DFT results

Compound  Symmetry  Case  Functional  Result
monoclinic W4S7Te  Cm  -1.6% uniaxial strain along [100]  PBE+D3(BJ)  longest distance from Te to its first shell of neighbours 2.708 Å; mean transverse strain 0.338 %
MnTe  Cmc21  -  DFT (PBEsol)  longest distance from Te to its first shell of neighbours 2.666 Å
monoclinic BiSbTe3  P21/m  -1% biaxial strain in the (001) plane  PBE+D3(BJ)  longest distance from Te to its first shell of neighbours 3.221 Å
orthorhombic WMo3Te8  Imm2  -  rev-vdW-DF2  longest distance from Te to its first shell of neighbours 2.736 Å
orthorhombic Ag2InGaTe4  Ama2  -1% biaxial strain in the (001) plane  DFT (PBE)  longest distance from Te to its first shell of neighbours 3.000 Å; strain normal to the (001) plane 1.346 %
orthorhombic MgZn2SeTe2  Imm2  -  DFT (PBEsol)  longest distance from Te to its first shell of neighbours 2.757 Å
monoclinic MnZn2Te3  Cm  -0.8% uniaxial strain along [100]  DFT (PBE)  longest distance from Te to its first shell of neighbours 2.722 Å; mean transverse strain 0.230 %
orthorhombic Cd2Sn2S3Te  Pmmm  at 4 GPa  DFT (PBE)  longest distance from Te to its first shell of neighbours 2.956 Å; change in volume -6.133 %
monoclinic W4Se7Te  Pm  +1.6% biaxial strain in the (001) plane  r²SCAN+D3(BJ)  longest distance from Te to its first shell of neighbours 2.715 Å; strain normal to the (001) plane -0.684 %
Hg4SeTe2S  Aem2  -1.5% biaxial strain in the (001) plane  DFT (PBEsol)  longest distance from Te to its first shell of neighbours 2.811 Å; strain normal to the (001) plane 2.172 %
In8SeSTe6  Cmm2  +3% uniaxial strain along [001]  DFT (PBE)  longest distance from Te to its first shell of neighbours 2.870 Å; mean transverse strain -0.591 %
monoclinic Sb4STe5  Pm  +1.5% uniaxial strain along [001]  PBE+D3(BJ)  longest distance from Te to its first shell of neighbours 3.201 Å